Simulation summary

crystal, case, method, remark, (+5/+4) charge transition level above the a-In2O3 VBM [eV]
C_O with added H near the a-HfO2/a-In2O3 interface, 2.3 Å from interface 1 on the amorphous In2O3 side, HISS, one site in one model; one charge is only metastable; a nearby site is lower; a lower state of another sort isn't counted; includes a wider rearrangement of the stack; an unsure charge correction; the same calculation in HSE06 missed its lab check, 4.79